Calculated properties

crystal, space group, case, functional, remark, result, expt.
Ba₃As₂N, P-62m, -, B3PW91, -, theoretical band gap 1.4 eV, -
Pt₂SbN₃, P2₁, -, PET-MAD-S 1.6 (machine-learned potential), doubtful: it relaxed to a cell whose proportions differ from the given one's by over 8%, formation energy from the elements 0.4 eV per atom, -
Rb₂SnH₅F, I4mm, -, SevenNet-0 (machine-learned potential), -, formation energy from the elements -0.5 eV per atom, -
Ta₃TiW₂Pt₂, I4mm, -, EAM (force field), -, lowest optical-branch frequency at the BZ center (negative for an imaginary mode) 75.11 cm^-1, -
Y₂Pt₆Al, C2/m, -, DFT (PBEsol), -, formation energy from the elements -1.1 eV per atom, -
Rh₃ReAs₄, Pm, (001)-plane biaxial strain: -1%, HSEsol, -, theoretical band gap 0.0 eV, -
ordered Si₀.₅Sn₀.₅, Cm, (001)-plane biaxial strain: -1%, PET-OMat-S (machine-learned potential), -, cell volume per atom 30 Å3/atom, -
FeIrPdGa, F-43m, -, HSE12s, -, theoretical band gap 0.0 eV, -
Li4Sr4Bi3Sb, I4mm, +0.75% uniaxial strain along [100], GLLB-SC, doubtful, effective mass of electrons 0.52 mₑ, -
CrRh₃, Pm-3m, (001)-plane biaxial strain: +2%, DFT (PBEsol), -, cell volume per atom 13 Å3/atom, -
ZrMoSi₂C₄, P3m1, -, DFT (r2SCAN), -, cell volume per atom 12 Å3/atom, -
baddeleyite-type titanium(IV) oxide, P2₁/c, -, DD-RSH-CAM, -, theoretical band gap 4.8 eV, "TiO2 (anatase, I41/amd): band gap 3.2 eV (bulk value)"
NbWS₃Se, R3m, -, rev-vdW-DF2, -, formation energy from the elements -1.0 eV per atom, -
Nb₂W₃Mo₄, P-3m1, -, hybrid DFT (HSE06), -, theoretical band gap 0.0 eV, -
SnSi₂C₂, R3m, -, PET-OMAD-S (machine-learned potential), doubtful: it includes the strain energy of another functional's geometry, formation energy from the elements 0.3 eV per atom, -
Pd₅NiSi₆, C2/m, -, DFT (PBEsol), -, cell volume per atom 13 Å3/atom, -
Sc2Co4SnGe, P4/nmm, on the lattice of Sc2Ir4SnGe, HISS, -, electronic density of states near the Fermi level (within about 0.4 eV) 0.253 states/eV per atom, -
Ba₃Bi₂, R-3c, -, DFT-LDA, -, theoretical band gap 0.5 eV, -
cubic perovskite lanthanum manganese oxide, -, -, DFT (r2SCAN), -, electronic density of states near the Fermi level (within about 0.2 eV) 0.101 states/eV per atom; degree of spin polarisation around EF 99.71 %; largest atomic spin magnetic moment 3.725 Bohr magnetons, "LaMnO3 (orthorhombic, Pnma): ordered moment 3.7 μB (for Mn, 4.2 K)"
Hf₂N₂Se, Immm, -, SevenNet-0+D3(BJ) (machine-learned potential), -, formation energy from the elements -1.7 eV per atom, -
MgNbCo₄Ga₂, P4/mmm, -, DFT (PBEsol), -, formation energy from the elements -0.3 eV per atom, -
ordered In₀.₆Ga₀.₄As, P4/mmm, -, DFT (r2SCAN), -, cell volume per atom 23 Å3/atom, -
Sr₂TeCl₂, R-3m, at the lattice parameters of Sr₂TeBr₂, DD-PBE0, -, theoretical band gap 4.7 eV, -
W₅Mo, C2/m, (100)-plane biaxial strain: +1.2%, DFT (PBEsol), -, cell volume per atom 16 Å3/atom, -
Zr₂CoGe₂, C2/m, -, DFT (PBEsol), -, cell volume per atom 16 Å3/atom, -
Tl2Te, P-3m1, "+4.5% biaxial strain in the (0001) plane, other dimensions held", hybrid DFT (HSE06), doubtful: two programs disagree under PBEsol, strain-induced change in total energy 17.63 meV per atom, -
Y₂Pt₃PdAl₂, P3m1, -, MACE-MPA-0 (machine-learned potential), -, formation energy from the elements -1.1 eV per atom, -
Pd₆SiC₂, P-6, -, hybrid DFT (HSE06), -, electronic density of states near the Fermi level (within about 0.2 eV) 0.206 states/eV per atom, -
UNiSb, P63/mmc, -, DFT (r2SCAN), doubtful: this method may have relaxed the cell to another structure than the given one, cell volume per atom 19 Å3/atom, -
Pd₂Si₃, P6₃/mmc, at the lattice parameters of Pd₂Ge₃, PET-OMAD-S (machine-learned potential), -, VRH shear modulus G 28.50 GPa; Young's modulus (Voigt–Reuss–Hill average) 77.27 GPa; stiffness matrix element C11 128.0 GPa; stiffness matrix element C12 72.38 GPa; stiffness matrix element C13 61.51 GPa; stiffness matrix element C33 157.9 GPa, -
Gd₂MoO₂, I4/mmm, uniaxially strained by -1% along [001], DFT (r2SCAN), -, net magnetic moment μ 3.6 μ_B/atom, -
melilite-type Sr₂MnGe₂OS₆, -, ferromagnetic configuration, DFT (r2SCAN), -, largest atomic spin magnetic moment 4.338 Bohr magnetons, -